## AcLu3O4Se2 in Cm, No. 8
r2SCAN meta-GGA results
average ε_∞: 5.181
mean long-wavelength refractive index: 2.276

## CdMg2S2Se in Cmc2_1, No. 36
DFT (PBEsol) results
formation energy from the elements: -1.12 eV atom⁻¹